Calculated properties

Q: What does LAK on r2SCAN geometries give for an O atom (bonded to 1 In, 2 Ga and 1 Zn; 2.70 Å from the defect) at interstitial H (charge -1; as a hydroxyl; nearest metals Zn at 2.4 Å, Ga at 2.4 Å, In at 2.7 Å, Zn at 2.8 Å and Zn at 2.8 Å) in amorphous multicomponent oxide with In, Ga and Zn cations in a mole ratio of 1:3:2 (remark: such values missed their lab check; a learned potential made the glass; metals trap two of the electrons, and in HSE06 such forms are almost never as stable as charge +1; the sign means little, as η is near 1)?
A: The quadrupole coupling C_Q of ¹⁷O is 2.42 MHz.

Task: estimate the r2SCAN with semicore states result for an O atom (bonded to 2 Ga and 1 Zn at 1.86 to 1.95 Å) (the higher in coupling of 2 such) in a-GaZnO (Ga:Zn = 2:1) (defect-free, quenched sample 5) (remark: such values missed their lab check; a learned potential made the glass).
Answer: quadrupole coupling C_Q of ¹⁷O 5.87 MHz

Q: What does LAK on r2SCAN geometries give for an O atom (bonded to 3 Ga at 1.85 to 2.08 Å) in amorphous multicomponent oxide with In, Ga and Zn cations in a mole ratio of 1:4:1 (defect-free, quenched sample 6) (remark: such values missed their lab check; a learned potential made the glass)?
A: The quadrupole coupling C_Q of ¹⁷O is 4.99 MHz.

Q: What does LAK on r2SCAN geometries give for an O atom (bonded to 2 In, 1 Ga and 1 Zn; 2.78 Å from the defect) at an O vacancy holding two H (charge +2; as one H on metal and a hydroxyl; the missing O was bonded to 2 In and 2 Zn; nearest metals In at 2.1 Å, In at 2.2 Å, Zn at 2.6 Å, Zn at 3.1 Å and Zn at 3.2 Å) in amorphous multicomponent oxide with In, Ga and Zn cations in a mole ratio of 2:1:3 (remark: such values missed their lab check; a learned potential made the glass)?
A: The quadrupole coupling C_Q of ¹⁷O is -2.35 MHz.